Computed values

Cu3Ag2 (R-3m, No. 166)
functional: r²SCAN
formation energy from the elements: 0.2 eV atom⁻¹

InIr2Ta (I4/mmm, No. 139)
functional: HSE06
formation energy from the elements: -0.6 eV atom⁻¹

TiZrSnS6 (Cm)
functional: rVV10
formation energy from the elements: -1.2 eV atom⁻¹

CoRuTa6 (Pm-3, No. 200)
functional: PBEsol
formation energy from the elements: -0.2 eV atom⁻¹

BiMg4PN6 (Cm, No. 8)
functional: LAK
remark: doubtful: it includes the strain energy of another functional's geometry
formation energy from the elements: -0.6 eV atom⁻¹

RbClF2 (R-3m)
functional: PBEsol
formation energy from the elements: -1.7 eV atom⁻¹

In2HfBr2I4 (C2/m)
functional: LAK
remark: doubtful: it includes the strain energy of another functional's geometry
formation energy from the elements: -1.2 eV atom⁻¹

Sn2Zn3SiP6 (C2, No. 5)
functional: r²SCAN+rVV10
formation energy from the elements: -0.3 eV atom⁻¹

Ba4AsBrCl4 (Cm, No. 8)
functional: PBEsol
formation energy from the elements: -2.2 eV atom⁻¹

Os5MnV4 (Amm2, No. 38)
functional: PET-OMat-S (machine-learned potential)
formation energy from the elements: -0.1 eV atom⁻¹

Au2RuTi (P4/mmm, No. 123)
functional: PBEsol
formation energy from the elements: -0.3 eV atom⁻¹

Pb4STe3 (C2/m)
functional: PBEsol
formation energy from the elements: -0.4 eV atom⁻¹